DFT results

Formula  System  Theory  Result
Ba:HfO2 in the antipolar Pbca phase, 3.12 cation% Ba, with compensating V_O on 1.56% of O sites  ε_xx = ε_yy = -3% referred to the polar phase's (001) plane, this phase's own lowest-energy orientation, one SQS realization, Hf31BaO63  r²SCAN+rVV10  mean Bader charge of Ba 1.53 e; mean Bader charge of Hf 2.72 e; mean Bader charge of O -1.36 e
antipolar orthorhombic (Pbca) ZrO2 with Ba on 3.12% of the cation sites and compensating vacancies on 1.56% of the O sites  clamped to the polar phase's (111) plane at +2% biaxial strain, in its own lowest orientation, one quasi-random Zr31BaO63 cell  r²SCAN+rVV10  mean Bader charge of Ba 1.55 e; mean Bader charge of Zr 2.69 e; mean Bader charge of O -1.35 e
HfO2 with the monoclinic P21/c structure, Ba acceptors on 6.25% of the cation sublattice, O-site vacancies (3.12%) providing charge compensation  zero external stress, random alloy modelled by one Hf30Ba2O62 SQS  r²SCAN+rVV10  mean Bader charge of Ba 1.54 e; mean Bader charge of Hf 2.71 e; mean Bader charge of O -1.36 e
HfO2 in the orthorhombic Pbcn structure with 9.38% Ba on the cation sublattice and 4.69% charge-compensating vacancies on the O sublattice  zero external stress, random alloy modelled by one Hf29Ba3O61 SQS  r²SCAN+rVV10  mean Bader charge of Ba 1.55 e; mean Bader charge of Hf 2.71 e; mean Bader charge of O -1.37 e
polar orthorhombic (Pca21) Hf0.5Zr0.5O2 with Ba on 3.12% of the cation sites and compensating vacancies on 1.56% of the O sites  (111) film at +3% biaxial strain, one quasi-random Zr16Hf15BaO63 cell  r²SCAN+rVV10  mean Bader charge of Ba 1.54 e; mean Bader charge of Hf 2.73 e; mean Bader charge of Zr 2.68 e; mean Bader charge of O -1.36 e